[r2SCAN] Hf4N5 (C2/m): average volume per atom = 12.7 Å³ per atom
[PBE] BaPd2Te2 (I4/mmm): average volume per atom = 26.6 Å³ per atom